Calculations on GaCu12Si3 [#123] with r²SCAN yield a net moment of 0.00 μB per atom.

With DFT-LDA, we obtain for TaZrN2 [#123] a net moment of 0.00 μB per atom.

Calculations on Zn2Cu8Si [#12] with r²SCAN yield a net moment of 0.00 μB per atom.

Calculations on CuBSeS [Cc] with HSE yield a net moment of 0.00 μB per atom.

Calculations on GaNiLi2 [#216] with r²SCAN yield a net moment of 0.00 μB per atom.

With r²SCAN+rVV10, we obtain for Sr2Zn3P2O14Te2 [#14] a net moment of 0.00 μB per atom.

With r²SCAN, we obtain for Ni3O2(BO3) [Pbam] (remark: the magnetic order is undecided) a net moment of 0.33 μB per atom.

With HSE, we obtain for In12Sb3AsO28 [C2/m] a net moment of 0.00 μB per atom.

Calculations on PdRb2Se2 [#71] with r²SCAN yield a net moment of 0.00 μB per atom.

With r²SCAN, we obtain for Sn8Cd3Be4MoP16 [#82] a net moment of 0.12 μB per atom.

Calculations on IrMo3Ta4 [#47] with r²SCAN yield a net moment of 0.00 μB per atom.

With r²SCAN, we obtain for Sc2Ge2O7 [P-1] a net moment of 0.00 μB per atom.

Calculations on Ti8HgPb7O24 [#99] with B3LYP yield a net moment of 0.00 μB per atom.

With r²SCAN+rVV10, we obtain for ordered In0.25Ga0.75N [#8] a net moment of 0.00 μB per atom.

Calculations on Ga2InSb3 [#9] with r²SCAN+rVV10 yield a net moment of 0.00 μB per atom.

With r²SCAN+rVV10, we obtain for SnZrTe [#129] a net moment of 0.00 μB per atom.

With r²SCAN, we obtain for FeMo4Ta5 [#166] a net moment of 0.00 μB per atom.

With r²SCAN+rVV10, we obtain for ordered HgTe0.5Se0.5 [#160] a net moment of 0.00 μB per atom.

Calculations on CuTa2 [#140] with GGA-PBEsol yield a net moment of 0.00 μB per atom.

Calculations on WNiSr2O6 [#14] with r²SCAN+U yield a net moment of 0.00 μB per atom.

Calculations on NaMnFe2(PO4)3 [C2/c] with r²SCAN+U yield a net moment of 0.00 μB per atom.

Calculations on YAsTe [Pnma] with r²SCAN+rVV10 yield a net moment of 0.00 μB per atom.

Calculations on PbTb5Te4 [I4/m] with r²SCAN+rVV10 (remark: 4f moments left out) yield a net moment of 0.00 μB per atom.

With r²SCAN, we obtain for BiPtSb [#198] a net moment of 0.00 μB per atom.

Calculations on Al4NiHo [#63] with r²SCAN (remark: 4f moments left out) yield a net moment of 0.00 μB per atom.

Calculations on Al31C16SbSe8S8 [#1] with r²SCANh yield a net moment of 0.00 μB per atom.

Calculations on ordered Pb2Hf0.125Ti0.875O4 [#8] with r²SCANh yield a net moment of 0.00 μB per atom.

With r²SCAN, we obtain for ordered Mg0.5Hg0.5SiAs2 [#82] a net moment of 0.00 μB per atom.

With r²SCAN, we obtain for MgTi3N4 [C2/m] a net moment of 0.00 μB per atom.

With r²SCAN, we obtain for InS [#139] a net moment of 0.00 μB per atom.

Calculations on Pd4Sc5Si6 [#71] with r²SCAN yield a net moment of 0.00 μB per atom.

With r²SCAN, we obtain for MgGa2O4 [P21/c] a net moment of 0.00 μB per atom.